{"compound": "(100)-oriented CTiV surface", "space_group": "I-4m2", "system": "6.2 Å slab", "method": "HSE06", "computed band gap [eV]": 0.00}
{"compound": "MoNiSi", "space_group": "Pnma", "system": "(100) surface, 6.0 Å film", "method": "HSE06", "computed band gap [eV]": 0.00}
{"compound": "Mo3Ru2Ni", "space_group": "P-6m2", "system": "(11-20) surface, 5.4 Å film", "method": "HISS", "computed band gap [eV]": 0.00}
{"compound": "MgO", "space_group": "P63mc", "measured": "MgO (Fm-3m): band gap = 7.7 eV (direct, optical)", "method": "revTPSS", "computed band gap [eV]": 3.58}
{"compound": "(11-20)-oriented BiLiSn3Te5 surface", "space_group": "R3m", "system": "8.8 Å slab", "method": "LAK", "computed band gap [eV]": 0.83}
{"compound": "(100)-oriented CuPd2Zr surface", "space_group": "I4/mmm", "system": "3.9 Å slab", "method": "PBEsol", "computed band gap [eV]": 0.00}
{"compound": "(110)-oriented Sr2Zn3 surface", "space_group": "Cmce", "system": "5.0 Å slab", "method": "HSE06", "computed band gap [eV]": 0.00}
{"compound": "GaN", "space_group": "P-6m2", "measured": "GaN (hexagonal, P63mc): band gap = 3.44 eV (298 K)", "method": "r²SCAN+rVV10", "computed band gap [eV]": 1.72}
{"compound": "AlIrRuTi", "system": "(110) surface slab, thickness ~11 Å, Ga replacing the outermost Al atoms", "method": "HISS", "computed band gap [eV]": 0.00}
{"compound": "RuIr", "space_group": "Pmma", "method": "r²SCAN+rVV10", "computed band gap [eV]": 0.00}
{"compound": "I2Mg2Se", "space_group": "P-3m1", "system": "atomically thin sheet, 2-layer slab", "method": "LDA", "computed band gap [eV]": 2.43}
{"compound": "La2Rh2Pd", "space_group": "P4/mbm", "system": "(100) surface, 7.4 Å film", "method": "HISS", "computed band gap [eV]": 0.00}
{"compound": "PtNi8", "space_group": "I4/mmm", "system": "(100) surface, 11.2 Å film", "method": "HSEsol", "computed band gap [eV]": 0.00}
{"compound": "Mg2Ga2Al3", "space_group": "C2/m", "system": "(100) surface, 14.2 Å film", "method": "r2SCAN", "computed band gap [eV]": 0.00}
{"compound": "LiNaO4W", "space_group": "R3", "method": "r2SCAN", "computed band gap [eV]": 5.54}
{"compound": "MoCu5", "space_group": "P4/mmm", "method": "HSE12s", "computed band gap [eV]": 0.00}